DFT results

baddeleyite (zirconia), nearest-neighbor Cl_O–F_O pair, charge -1, spin 1/2, on the O site with 3 Zr at a mean 2.09 Å and the O site with 3 Zr at a mean 2.09 Å, about C1 symmetry, nucleus: Zr with 6 O at 2.09 to 2.37 Å and 1 Cl at 2.49 Å, with the most spin
functional: DD-PBE0 on HSE06 geometries
remark: not checked against measurements; this charge is never the stable one
quadrupole coupling eQVzz/h of ⁹¹Zr: -19.1 MHz